Simulation summary

r2SCAN gives interstitial C in zinc-blende AlP (F-43m) a distance from the C atom to its nearest neighbour, P (charge +2) of 1.63 Å, a distance from the C atom to its nearest neighbour, P (charge +1) of 1.66 Å, a distance from the C atom to its nearest neighbour, P (charge 0) of 1.71 Å, a distance from the C atom to its nearest neighbour, P (charge -1) of 1.77 Å and a distance from the C atom to its nearest neighbour, P (charge -2) of 1.86 Å. r²SCAN+rVV10 gives the point defect Cᵢ in ordered InAs₀.₂₅P₀.₇₅ (P-43m, no. 215) (an ordered alloy) a distance from the C atom to its nearest neighbour, P (charge +2) of 1.59 Å, a distance from the C atom to its nearest neighbour, P (charge +1) of 1.65 Å and a distance from the C atom to its nearest neighbour, P (charge 0) of 1.69 Å. r²SCAN+rVV10 gives the point defect Cᵢ in zinc-blende InP (remark: this charge state isn't settled) a distance from the C atom to its nearest neighbour, P (charge +2) of 1.60 Å, a distance from the C atom to its nearest neighbour, P (charge +1) of 1.65 Å and a distance from the C atom to its nearest neighbour, P (charge 0) of 1.70 Å.